First-principles data

hybrid DFT (HSE06) gives Cu2ZnTiS2Se2 (space group Fmm2) a calculated band gap of 1.35 eV.
DFT (r2SCAN) predicts that BaSrLuBiO6 (space group F-43m) has an ε∞ (isotropic average) of 4.407, a long-wavelength index of refraction (isotropic average) of 2.099 and a birefringence Δn (ne − no) of 0.000.
hybrid DFT (HSE06) predicts that GaAlSb2 (space group P3m1) (-1% uniaxial strain along [0001]) has a volume of 29.0 A^3/atom.
DFT (r2SCAN) gives nickel trialuminide (space group C2/m) (uniaxial strain ε = +1% along [100]) (remark: without LO-TO splitting) a highest phonon wavenumber at q = 0 (without LO–TO splitting) of 409 cm-1.
DFT (r2SCAN) gives L12 FePd3 (+1.5% (110) biaxial strain) (remark: without LO-TO splitting) a highest phonon wavenumber at q = 0 (without LO–TO splitting) of 222 cm-1.
DFT (r2SCAN) gives Ga2AlP3 (space group I-4m2) (P = 3 GPa) a volume of 19.7 A^3/atom.
MS-PBEl predicts that V2GeN (space group P63/mmc) has a volume of 11.6 A^3/atom.
DFT (r2SCAN) gives Ba4CoCuAg2N2 (space group I4/mmm) (remark: doubtful: two programs disagree under PBEsol) a c of 7.173 Å.
DFT (PBEsol) predicts that SrMg2H6 (space group P4/mmm) (P = 8 GPa) (remark: doubtful: two programs disagree under PBEsol) has a lowest ω_opt(Γ) (< 0 if imaginary) of -172.7 cm-1.
DFT (PBEsol) gives LiYSeTe (space group R3m) a volume of 24.8 A^3/atom.
PET-MAD-S 1.6 (machine-learned potential) predicts that NiCu2In4 (space group R-3m) (+2% (0001) biaxial strain) (remark: without LO-TO splitting) has a highest phonon wavenumber at q = 0 (without LO–TO splitting) of 239 cm-1.
DFT (r2SCAN) predicts that Sc3Ag2Zn3 (space group P-62m) has an enthalpy of formation of -0.22 eV per atom.